Calculated properties

Li5GaO4 (pentalithium gallate) (Pmmn) was studied in DFT-HSE06, where its calculated energy gap equals 5.77 eV.